Hf₃Mo₃C₂N₄ [P3̄m1, no. 164], under an applied pressure of 20 GPa
functional: vdW-DF-C09
density of states within about 0.4 eV of the Fermi energy: 0.421 states/eV per atom